[r2SCAN+SOC] hexagonal Ta₂NbN₃ [P6̄2c, No. 190]: formation energy = -1.34 eV per atom
[HSE] trigonal Ag₂SnF₆ [P3̄1m, No. 162], on the lattice of Na2SnF6: calculated band gap = 2.84 eV